DFT results

## Ga4OSe4 [P2/m]
Meep, on r²SCAN with the gap of HSE06 results
wire-grid polarizer extinction ratio at 248 nm: 36.0 dB
optical transmission through the wire-grid polarizer (WGP) at 248 nm: 39 %